Within DFT-r2SCAN, Ba3SrNi (Pm-3m) is found to have an intraband plasma frequency of 2.54 eV, a root-mean-square Fermi velocity of 4.07 ×10⁵ m/s and an electrical resistivity times electron MFP of 32.0 ×10⁻¹⁶ Ω m².
Within DFT-r2SCAN, RbK6NaO (P1) is found to have an intraband plasma frequency of 2.76 eV, a root-mean-square Fermi velocity of 5.52 ×10⁵ m/s, an electrical resistivity times electron MFP of 36.5 ×10⁻¹⁶ Ω m², an ωp,min of 2.65 eV, a max. plasma freq. of 2.84 eV and a figure of merit ρλ along the optimal transport axis of 34.7 ×10⁻¹⁶ Ω m².
Within DFT-r2SCAN, Ba2MgIn6 (P-3m1) is found to have an intraband plasma frequency of 3.49 eV, a root-mean-square Fermi velocity of 5.54 ×10⁵ m/s, an electrical resistivity times electron MFP of 24.3 ×10⁻¹⁶ Ω m², an ωp,min of 2.57 eV, a max. plasma freq. of 3.87 eV and a figure of merit ρλ along the optimal transport axis of 20.5 ×10⁻¹⁶ Ω m².
Sc5Rh6In (Immm) was studied in DFT-r2SCAN, where its intraband plasma frequency equals 3.21 eV, its root-mean-square Fermi velocity equals 5.28 ×10⁵ m/s, its electrical resistivity times electron MFP equals 26.8 ×10⁻¹⁶ Ω m², its ωp,min equals 3.03 eV, its max. plasma freq. equals 3.44 eV and its figure of merit ρλ along the optimal transport axis equals 23.7 ×10⁻¹⁶ Ω m².
Ti4GaSnN2 (P-6m2) was studied in DFT-r2SCAN, where its intraband plasma frequency equals 3.95 eV, its root-mean-square Fermi velocity equals 4.05 ×10⁵ m/s, its electrical resistivity times electron MFP equals 14.2 ×10⁻¹⁶ Ω m², its ωp,min equals 2.84 eV, its max. plasma freq. equals 4.40 eV and its figure of merit ρλ along the optimal transport axis equals 12.2 ×10⁻¹⁶ Ω m².
Within DFT-r2SCAN, CsK3Na8 (P3m1) is found to have an intraband plasma frequency of 3.35 eV, a root-mean-square Fermi velocity of 6.23 ×10⁵ m/s, an electrical resistivity times electron MFP of 28.3 ×10⁻¹⁶ Ω m², an ωp,min of 3.03 eV, a max. plasma freq. of 3.50 eV and a figure of merit ρλ along the optimal transport axis of 26.3 ×10⁻¹⁶ Ω m².
Within DFT-r2SCAN, NiPd2Pt5 (I4/mmm) is found to have an intraband plasma frequency of 5.15 eV, a root-mean-square Fermi velocity of 3.79 ×10⁵ m/s, an electrical resistivity times electron MFP of 8.21 ×10⁻¹⁶ Ω m², an ωp,min of 4.60 eV, a max. plasma freq. of 5.41 eV and a figure of merit ρλ along the optimal transport axis of 7.46 ×10⁻¹⁶ Ω m².
PdAu2Sn2 (C2/c) was studied in DFT-r2SCAN, where its intraband plasma frequency equals 5.44 eV, its root-mean-square Fermi velocity equals 8.69 ×10⁵ m/s, its electrical resistivity times electron MFP equals 15.2 ×10⁻¹⁶ Ω m², its ωp,min equals 4.81 eV, its max. plasma freq. equals 6.14 eV and its figure of merit ρλ along the optimal transport axis equals 12.3 ×10⁻¹⁶ Ω m².
YSc2MgO (P4/mmm) was studied in DFT-r2SCAN, where its intraband plasma frequency equals 2.94 eV, its root-mean-square Fermi velocity equals 3.41 ×10⁵ m/s, its electrical resistivity times electron MFP equals 19.8 ×10⁻¹⁶ Ω m², its ωp,min equals 2.87 eV, its max. plasma freq. equals 3.07 eV and its figure of merit ρλ along the optimal transport axis equals 18.7 ×10⁻¹⁶ Ω m².
Within r²SCAN+rVV10, PdTi2Se6 (C2/m) is found to have an intraband plasma frequency of 2.27 eV, a root-mean-square Fermi velocity of 4.12 ×10⁵ m/s, an electrical resistivity times electron MFP of 44.3 ×10⁻¹⁶ Ω m², an ωp,min of 0.73 eV, a max. plasma freq. of 3.76 eV and a figure of merit ρλ along the optimal transport axis of 17.2 ×10⁻¹⁶ Ω m².
Sr2Mn2P2N (C2/m) was studied in DFT-r2SCAN, where its intraband plasma frequency equals 2.11 eV, its root-mean-square Fermi velocity equals 3.95 ×10⁵ m/s, its electrical resistivity times electron MFP equals 43.9 ×10⁻¹⁶ Ω m², its ωp,min equals 0.31 eV, its max. plasma freq. equals 3.60 eV and its figure of merit ρλ along the optimal transport axis equals 15.1 ×10⁻¹⁶ Ω m².
La2CuGe2 (C2/m) was studied in DFT-r2SCAN, where its intraband plasma frequency equals 1.32 eV, its root-mean-square Fermi velocity equals 2.80 ×10⁵ m/s, its electrical resistivity times electron MFP equals 89.6 ×10⁻¹⁶ Ω m², its ωp,min equals 0.98 eV, its max. plasma freq. equals 1.57 eV and its figure of merit ρλ along the optimal transport axis equals 73.3 ×10⁻¹⁶ Ω m².
Ag2Au6Ge (Cmmm) was studied in DFT-r2SCAN, where its intraband plasma frequency equals 6.54 eV, its root-mean-square Fermi velocity equals 9.96 ×10⁵ m/s, its electrical resistivity times electron MFP equals 12.1 ×10⁻¹⁶ Ω m², its ωp,min equals 5.72 eV, its max. plasma freq. equals 7.89 eV and its figure of merit ρλ along the optimal transport axis equals 8.18 ×10⁻¹⁶ Ω m².
Within DFT-r2SCAN, La3Pt2Zn2Si4 (Immm) is found to have an intraband plasma frequency of 2.91 eV, a root-mean-square Fermi velocity of 4.10 ×10⁵ m/s, an electrical resistivity times electron MFP of 26.2 ×10⁻¹⁶ Ω m², an ωp,min of 2.10 eV, a max. plasma freq. of 3.29 eV and a figure of merit ρλ along the optimal transport axis of 17.9 ×10⁻¹⁶ Ω m².
Within DFT-r2SCAN, SrRu2Si2 (Fddd) is found to have an intraband plasma frequency of 1.77 eV, a root-mean-square Fermi velocity of 3.31 ×10⁵ m/s, an electrical resistivity times electron MFP of 55.7 ×10⁻¹⁶ Ω m², an ωp,min of 1.30 eV, a max. plasma freq. of 2.35 eV and a figure of merit ρλ along the optimal transport axis of 33.4 ×10⁻¹⁶ Ω m².
Ni2IrSe4 (Imma) was studied in DFT-r2SCAN, where its intraband plasma frequency equals 2.52 eV, its root-mean-square Fermi velocity equals 2.83 ×10⁵ m/s, its electrical resistivity times electron MFP equals 24.0 ×10⁻¹⁶ Ω m², its ωp,min equals 2.19 eV, its max. plasma freq. equals 3.02 eV and its figure of merit ρλ along the optimal transport axis equals 16.7 ×10⁻¹⁶ Ω m².